First-principles data

## TaIrSi (F-43m), Os substituting for Ir, 1 in 16
DFT (LDA) results
remark: doubtful: it includes the strain energy of another functional's geometry
substitution energy: 1.58 eV

## L11 CuPt, Ag on the Pt site (Ag_{Pt}), 1 in every 16 substituted
MACE-MPA-0 (machine-learned potential) results
substitution energy: 0.81 eV

## Ag3PSe4 (Pmn21), Ni substituting for Ag (site 2 of 2), 1 in 12
r2SCAN+rVV10 results
remark: doubtful: it includes the strain energy of another functional's geometry
substitution energy: 0.32 eV

## AlAgSe2O8 (C2/m), Zn on the Al site (Zn_{Al}), 1 in every 4 substituted
SevenNet-0+D3(BJ) (machine-learned potential) results
substitution energy: 4.76 eV

## InNbTa (I4mm), Ga on the In site (Ga_{In}), 1 in every 9 substituted
PET-MAD-S 1.6 (machine-learned potential) results
substitution energy: -0.45 eV

## stannite-type SnHgCu2Se4, Ta on the Sn site (Ta_{Sn}), 1 in every 4 substituted
DFT-r2SCAN results
substitution energy: -0.14 eV

## GeSi3C3Sn (Amm2), N on the C site (N_{C}) (4-fold site), 1 in every 12 substituted
DFT (LDA) results
remark: doubtful: it includes the strain energy of another functional's geometry
substitution energy: -2.05 eV

## Zr4ScN4 (I4/m), C on the N site (C_{N}), 1 in every 16 substituted
DFT-r2SCAN results
substitution energy: 1.56 eV